Calculated properties

1. SrRh₄Ga₆ in P-6m2, hexagonal: OFR2 near-Fermi-level density of states (DOS, window half-width ≈ 0.4 eV) 0.423 states/eV per atom
2. CuInSn in P4/nmm, neutral Cu-on-In antisite, 24-atom cell: DFT (PBEsol) near-Fermi-level density of states (DOS, window half-width ≈ 0.4 eV) 0.381 states/eV per atom
3. Fe₂Al₃Si in Fd-3m, cubic: DFT-LDA near-Fermi-level density of states (DOS, window half-width ≈ 0.4 eV) 0.586 states/eV per atom
4. NbTi₅C₆ in P2/m, monoclinic: r2SCAN+SOC near-Fermi-level density of states (DOS, window half-width ≈ 0.4 eV) 0.199 states/eV per atom
5. B2 MnPd in Pm-3m, Co substituting for Pd, 1 in 16: r2SCAN meta-GGA near-Fermi-level density of states (DOS, window half-width ≈ 0.4 eV) 0.459 states/eV per atom, spin polarization near the Fermi level 1.67 %, total magnetization of the cell 0.788 Bohr magnetons, largest atomic spin magnetic moment 4.281 Bohr magnetons
6. Ni₂InBi in P-6m2, hexagonal: SCAN+rVV10 near-Fermi-level density of states (DOS, window half-width ≈ 0.4 eV) 0.613 states/eV per atom
7. RhCoNi₄Al₆ in Pmm2, orthorhombic: rMS-RPBEl near-Fermi-level density of states (DOS, window half-width ≈ 0.4 eV) 0.429 states/eV per atom, spin polarization near the Fermi level -6.18 %, largest atomic spin magnetic moment 0.946 Bohr magnetons
8. MgHfZr6 in P4/mmm, Y substituting for Zr (next to 4 Hf and 8 Zr), 1 in 24: DFT (PBEsol) near-Fermi-level density of states (DOS, window half-width ≈ 0.4 eV) 1.189 states/eV per atom
9. Zr₂PtPdAl₂ in P-6m2, hexagonal, Ag_Pd, on 1 of 6 sublattice sites: DFT (PBEsol) near-Fermi-level density of states (DOS, window half-width ≈ 0.4 eV) 0.605 states/eV per atom
10. MgPtAl in Pnma, orthorhombic, Alᵢ×, simulation box of 24 atoms: HSE06 hybrid DFT near-Fermi-level density of states (DOS, window half-width ≈ 0.4 eV) 0.271 states/eV per atom
11. TiAl3 in C2/m, Nb substituting for Ti, 1 in 9: HISS+SOC near-Fermi-level density of states (DOS, window half-width ≈ 0.4 eV) 0.348 states/eV per atom
12. Y₅Ge₃ in P6₃/mcm, hexagonal: r2SCAN meta-GGA near-Fermi-level density of states (DOS, window half-width ≈ 0.4 eV) 0.525 states/eV per atom
13. La₂Ir₄InGa₃ in P-4m2, tetragonal, Ru_Ir (site 1 of 3), x_Ru = 25%: r2SCAN meta-GGA near-Fermi-level density of states (DOS, window half-width ≈ 0.4 eV) 0.486 states/eV per atom
14. DyNi₂P₂ in I4/mmm, tetragonal, Y_Dy, on 1 of 5 sublattice sites: v2-sregTM near-Fermi-level density of states (DOS, window half-width ≈ 0.4 eV) 0.934 states/eV per atom, spin polarization near the Fermi level -58.09 %, total magnetization of the cell 18.17 Bohr magnetons, largest atomic spin magnetic moment 4.542 Bohr magnetons
15. Ba₈Sb₅Te in I-4, tetragonal, V_Sb× (site 2 of 2), simulation box of 28 atoms: HISS (remark: doubtful: the average over energy may be far from the value at the Fermi level itself, and can even change the other way) near-Fermi-level density of states (DOS, window half-width ≈ 0.4 eV) 0.099 states/eV per atom
16. Y2Ag in P-62m: r2SCAN+rVV10 near-Fermi-level density of states (DOS, window half-width ≈ 0.4 eV) 0.794 states/eV per atom
17. Ti₂Pt₉In in P4/mmm, tetragonal: HSE12s near-Fermi-level density of states (DOS, window half-width ≈ 0.4 eV) 0.320 states/eV per atom
18. CrFeNi₁₄ in P4/mmm, tetragonal, Au_Ni (site 1 of 5), on 1 of 28 sublattice sites: r2SCAN meta-GGA near-Fermi-level density of states (DOS, window half-width ≈ 0.4 eV) 1.052 states/eV per atom, spin polarization near the Fermi level -42.57 %, total magnetization of the cell 30.26 Bohr magnetons, largest atomic spin magnetic moment 3.200 Bohr magnetons
19. La8RuIrPt2 in P2/m, Ag substituting for Pt, 1 in 8: HSE06 hybrid DFT near-Fermi-level density of states (DOS, window half-width ≈ 0.4 eV) 0.740 states/eV per atom
20. YScCu₂Ga₂ in P-3m1, trigonal, In_Ga, on 1 of 12 sublattice sites: r2SCAN meta-GGA near-Fermi-level density of states (DOS, window half-width ≈ 0.4 eV) 0.471 states/eV per atom
21. NbW₃ in Immm, orthorhombic: r2SCAN meta-GGA (remark: doubtful: the average over energy may be far from the value at the Fermi level itself, and can even change the other way) near-Fermi-level density of states (DOS, window half-width ≈ 0.4 eV) 0.400 states/eV per atom
22. Sr3Ti2AlO9 in P-3m1: DFT (PBEsol) near-Fermi-level density of states (DOS, window half-width ≈ 0.4 eV) 0.377 states/eV per atom
23. PdZrF₆ in R-3, rhombohedral, Pdᵢ×, simulation box of 32 atoms: HSE06 hybrid DFT near-Fermi-level density of states (DOS, window half-width ≈ 0.4 eV) 0.255 states/eV per atom
24. OsRuRh8 in P2/m: DFT (PBEsol) near-Fermi-level density of states (DOS, window half-width ≈ 0.4 eV) 1.176 states/eV per atom, polycrystalline shear modulus in the Voigt-Reuss-Hill approximation 187.4 GPa, VRH Young's modulus 468.6 GPa, highest zone-center phonon frequency of the computed cell 243.2 cm^-1, mixing energy relative to RuRh₄ and OsRh₄ in the R-3m structure -2.075 meV/atom, Poisson's ratio ν_H in the Hill approximation 0.250
25. Pd₃Se₂ in R32, rhombohedral: MS-B86bl near-Fermi-level density of states (DOS, window half-width ≈ 0.4 eV) 0.367 states/eV per atom
26. IrSn in P-3m1, trigonal, Fe_Sn, on 1 of 18 sublattice sites: HSE06 hybrid DFT near-Fermi-level density of states (DOS, window half-width ≈ 0.4 eV) 0.330 states/eV per atom, spin polarization near the Fermi level -3.31 %, largest atomic spin magnetic moment 3.808 Bohr magnetons
27. Hf₅Si₃ in P6₃/mcm, hexagonal, Ge_Si, on 1 of 18 sublattice sites: vdW-DF3-opt1 near-Fermi-level density of states (DOS, window half-width ≈ 0.4 eV) 0.496 states/eV per atom
28. PtPd₅ in P-6m2, hexagonal: r2SCAN+rVV10 near-Fermi-level density of states (DOS, window half-width ≈ 0.4 eV) 1.769 states/eV per atom
29. Ru₇Ni₃ in P-6m2, hexagonal, Co_Ru (site 2 of 4), x_Co = 4.76%: DFT (PBEsol) near-Fermi-level density of states (DOS, window half-width ≈ 0.4 eV) 1.175 states/eV per atom, spin polarization near the Fermi level -15.79 %, total magnetization of the cell 3.393 Bohr magnetons, largest atomic spin magnetic moment 0.554 Bohr magnetons
30. Zr₄CO in Pnc2, orthorhombic, Zrᵢ×, simulation box of 24 atoms: r2SCAN+SOC near-Fermi-level density of states (DOS, window half-width ≈ 0.4 eV) 0.584 states/eV per atom
31. Sc4AuSe3 in P2/c, neutral Au vacancy, 32-atom cell: DFT (PBEsol) near-Fermi-level density of states (DOS, window half-width ≈ 0.4 eV) 0.582 states/eV per atom
32. Ir₅Ge₇ in I4mm, tetragonal, Ge_Ir× (10-fold site), simulation box of 36 atoms: r2SCAN+rVV10 near-Fermi-level density of states (DOS, window half-width ≈ 0.4 eV) 0.198 states/eV per atom